First-principles data

Compound & Case & Functional & Remark & ΔE$_B$(Ta 4f7/2) relative to the substrate line [eV] \\
\hline
bare cubic TaN(100), distorted & surface Ta atom (bonded to 5 N, and to Cl of the adsorbate; 0.6 Å below the adsorbate-free surface's top heavy atom; one of 2 alike) beside intact adsorbed BCl3, coverage 0.65 per nm² & RPBE ΔSCF on r2SCAN+rVV10 geometries & its lab check passed, but had no case like this; the thin slab distorts; the surface is metastable, as it has a lower form; the slab is probably too thin, so it may be 0.4 eV off; a bond of the surface opens & -0.18 \\